Simulation summary

RPBE//rev-vdW-DF2 run on decomposition of adsorbed SiIN(C(CH3)(NCH(CH3)2))(CH(CH3)2) to adsorbed SiN(C(CH3)(NCH(CH3)2))(CH(CH3)2) and an adsorbed iodine atom on the Co/Si-terminated (110) surface of CoSi2 (remark: not checked against measurements) finished: energy change of the surface reaction, each species adsorbed on its own = -1.19 eV
PBEsol run on hydroxylated α-Al2O3(0001) with a bridging OH density of 15.3 nm⁻², band of the bend of OH bonded to two Al (the higher in wavenumber of 2 such; one mode per cell) at the reacting site after the step O-H* + RuCp2 → O-Ru(C5H5)* + CpH, 1.4 nm² cell (remark: such values missed their lab check in r2SCAN+rVV10; the product may have lower forms; less sure, as it couples to atoms that were held) finished: ν̃_harm = 772 cm-1
r2SCAN+rVV10//rev-vdW-DF2 run on surface step AlH3Br* + ZrBr3* → ZrHBr3* + AlH2Br* at the Al-terminated (110) facet of D0_23-type ZrAl3 (remark: this method puts whole depositions too far uphill) finished: energy change of the surface reaction, each species adsorbed on its own = -0.90 eV
r2SCAN run on NbN (niobium nitride) (space group P-6m2, hexagonal), Ni(N), rich limits set by the pure elements or spontaneous vacancies, ignoring other compounds (remark: not checked against measurements) finished: dissolution energy of Ni from bulk Ni (Nb-rich) = 4.88 eV, dissolution energy of Ni from bulk Ni (N-rich) = 7.53 eV
LC-ωPBE-D3(BJ)/SMD//B3LYP-D4 run on Ge–Si bond oxidation by aqueous H2O2/NH3 in the GeH(OH)2-SiH3 cluster model of SiGe, 3 further explicit waters, etchant at 1 mol/L, its parts already together, multistep oxidation (remark: this method missed its lab check; the change with temperature is unreliable; ωB97M-V's barriers for Ge and SiGe are far above those from measured etch rates) finished: log10 of the Eyring rate constant per bond (s⁻¹) at 80 °C and 1 M preassociated etchant = -0.9
a mean-field microkinetic model on r2SCAN+rVV10//rev-vdW-DF2 (worse than guessing on published processes) run on thermal ALD of CoSi on Co/Si-terminated CoSi(100) from CoCp2, then SiH2I2, doses: 10 Pa for 2 s then 100 Pa for 10 s, with 5 s purges (remark: this model missed its lab check; growth from the precursor alone may be false; the model has no sink for the precursor's carbon, so any that stays limits growth; some by-products' volatility is assumed; the slab's lower magnetic state isn't used; no growth of CoSi, with solid SiC favoured; that may be false, as this functional puts deposition too far uphill) finished: net growth per cycle (GPC) of Co at 100 °C = 0.00 atoms/nm², net growth per cycle (GPC) of Si at 100 °C = 0.00 atoms/nm², net growth per cycle (GPC) of Co at 200 °C = 0.00 atoms/nm², net growth per cycle (GPC) of Si at 200 °C = 0.00 atoms/nm², net growth per cycle (GPC) of Co at 300 °C = 0.00 atoms/nm², net growth per cycle (GPC) of Si at 300 °C = 0.00 atoms/nm²
r2SCAN ΔSCF run on AlN (aluminum nitride), (O(N) + Sc(Al)) complex, charge -1, atom: Al with 1 O at 1.77 Å and 3 N at 1.87 to 1.91 Å, 1.8 Å from the defect (remark: such values missed their lab check, which had only other elements) finished: Al 2p core-electron binding energy shift (ΔCEBE) relative to the pristine lattice = -0.23 eV, Al 2p BE shift due to initial-state effects, relative to the perfect lattice = -0.18 eV, final-state contribution to the Al 2p core-level shift relative to the perfect crystal = -0.05 eV
ωB97M-V//ωB97X-D3(BJ) run on gaseous NbCl5(PMe3), name: pentachloro(trimethylphosphine)niobium finished: RMS radius of the orbital vacated by vertical ionization = 2.4 angstrom
r2SCAN run on elemental ruthenium (space group #194), F-H complex (off-center substitutional F at the Ru site, interstitial H), supercell of 96 sites, d(F–H) = 2.23 Å, no host neighbors in common, CN(F–Ru) = 3, CN(H–Ru) = 5 (remark: not checked against measurements; may include binding to the vacancy beside F; the interaction reaches far, so further shells and periodic images may matter) finished: E_b (positive if bound) = 0.480 eV
ωB97M-V/C-PCM//B3LYP-D4 run on the aqueous cleavage of the Si-H bond of Si(OH)-H on an edge of a ten-atom cage cut from silicon and capped with H, as on a (100) face (a cluster model of silicon) by water (helped by NH3), 3 further explicit waters, etchant at 1 mol/L, associative path (remark: this method missed its lab check) finished: ΔG of the reactant complex vs. separated reactants (25 °C) = 23.0 kJ/mol, free energy of TS1 (Si–O formation with H transfer) relative to the isolated reactants at 25 °C = 53.1 kJ/mol, Gibbs free energy of the first intermediate (adduct) relative to the separated reactants at 25 °C = 40.3 kJ/mol, ΔG of the second intermediate vs. separated reactants (bond broken, new group bound to the center, 25 °C) = 60.6 kJ/mol, relative Gibbs energy of the third transition state (hydrogen transfer, 25 °C, separated reactants = 0) = 64.5 kJ/mol, Gibbs free energy change from the separated reactants to the product complex at 25 °C = -51.0 kJ/mol
DD-RSH-CAM run on Al2SbAs (space group P-4m2), Fe on Al's site, an ordered alloy (remark: this charge state isn't settled) finished: Fe–As nearest-neighbour bond length for charge +1 = 2.51 angstrom, displacement of Fe from the lattice site in charge state +1 = 0.17 angstrom, Fe–As nearest-neighbour bond length for charge 0 = 2.52 angstrom, displacement of Fe from the lattice site in charge state 0 = 0.10 angstrom, Fe–As nearest-neighbour bond length for charge -1 = 2.54 angstrom, displacement of Fe from the lattice site in charge state -1 = 0.12 angstrom
transition-state theory on r2SCAN on r2SCAN+rVV10 geometries run on non-crystalline GeO2, one Ar atom (remark: not checked against measurements; a learned potential made the glass; uncertain by an order of magnitude or more; a real film may be far more permeable) finished: 5-cell median of log₁₀ permeability at 25 °C in the dilute limit, with permeability in mol·m/(m²·s·Pa) = -34.4, 5-cell median of log₁₀ permeability at 200 °C in the dilute limit, with permeability in mol·m/(m²·s·Pa) = -26.9, 5-cell median of log₁₀ permeability at 400 °C in the dilute limit, with permeability in mol·m/(m²·s·Pa) = -23.1
RPBE-D3(0) on r2SCAN+rVV10 geometries run on one Br atom on free-standing monolayer 1H-MoS2 with two S vacancies, one in each face and as close as they can be (remark: r2SCAN+rVV10 missed the one such barrier measured; bonds of the sheet break open; new bonds form within the sheet; partly strain, at r2SCAN+rVV10's lattice constant) finished: E_TS for permeation (relative to the free atom) = 1.35 eV, energy at the penetration saddle point, ½ Br2 reference = 2.47 eV, penetration TS energy referenced to an adatom on the defect-free sheet = 2.07 eV
r2SCAN run on HfC (hafnium carbide) (space group Fm-3m, cubic), tin diffusing by the vacancy mechanism, on C's site, paired with a vacancy of C finished: Q_B(Sn, TS) from Bader charge analysis = -0.50 e, local magnetic moment on Sn in the transition state = 0 μ_B, saddle-point relaxation volume = 26.3 Å3, minimum Sn-C distance at the transition state = 2.16 angstrom, minimum Sn-Hf distance at the transition state = 2.58 angstrom
PBEsol ΔSCF on r2SCAN+rVV10 geometries run on surface-hydroxylated m-HfO2(-111) (2.3 OH_t and 2.3 OH_br per nm²), C atom (in C10H24N3W; bonded to N and 3 C; C-N 1.44 Å, C-C 1.53 to 1.54 Å) of the adsorbed product of the step O-H* + W(NtBu)2(NMe2)2 → O-W(NtBu)2(NMe2)* + HNMe2, coverage 0.76 per nm² (remark: its lab check passed, but had no case like this; the product may have lower forms) finished: C 1s binding energy (referenced to the vacuum level of the adsorbate-free surface, calibrated to one measured line) = 291.27 eV
RPBE on r2SCAN geometries run on PtAl2 (platinum dialuminide) (space group Fm-3m, cubic), Au in solid solution, rich limits set by the pure elements or spontaneous vacancies, ignoring other compounds (remark: the same calculation in r2SCAN missed its lab check; this route is in doubt) finished: Q (V_Al mechanism, equilibrium, Pt-rich, from the most stable site) = 1.57 eV, equilibrium E_a for Al-vacancy-assisted diffusion from the ground-state site, Al-rich = 5.46 eV